DFT results

1. diamond cubic silicon, (N_Si–N_Si) defect complex: HSE06 (remark: shallow levels aren't counted) only stable charge 0 e
2. zinc-blende SiGe, (Sb_Si–Ga_Si) defect complex, an ordered alloy: HSE06 (remark: shallow levels aren't counted) only stable charge 0 e
3. zinc-blende InP (F-43m), C on P's site next to O on P's site: HSE06 (remark: shallow levels aren't counted) only stable charge 0 e
4. 3C-silicon carbide, N_C center: HSE06 (remark: shallow levels aren't counted) only stable charge 1 e
5. wurtzite GaN (P63mc), Mg on Ga's site next to interstitial H: HSE06 (remark: shallow levels aren't counted) only stable charge 0 e
6. B4 zinc oxide, (Cl_O–Al_Zn) defect complex: HSE06 (remark: shallow levels aren't counted) only stable charge 2 e
7. diamond-cubic germanium (Fd-3m), (Sn_Ge–P_Ge) defect complex: HSE06 (remark: shallow levels aren't counted) only stable charge 1 e
8. ZB gallium arsenide, Se_As center: HSE06 (remark: shallow levels aren't counted) only stable charge 1 e
9. monoclinic IGZO (P2/m), (Al_Ga–Al_Ga) defect complex, an ordered alloy: HSE06 (remark: shallow levels aren't counted) only stable charge 0 e